DFT results

formula  space group  case  functional  remark  formation energy per step-edge period [meV]  formation energy per unit length of step edge [meV/Å]
iridium (Ir)  Fm-3m  surface step with line direction [001] on the (110) plane, non-reconstructed (650) vicinal slab, 1 ML step height, 14.9 Å terrace width  RPBE on rescaled PBEsol geometries  the same calculation in r2SCAN+rVV10 missed its lab check; not converged with the slab's thickness or the k-mesh  250  64.3
rhodium (Rh)  Fm-3m  surface step with line direction [001] on the (110) plane, non-reconstructed (650) vicinal slab, 1 ML step height, 14.7 Å terrace width  LDA on rescaled PBEsol geometries  the same calculation in r2SCAN+rVV10 missed its lab check; not converged with the slab's thickness or the k-mesh  301  80.2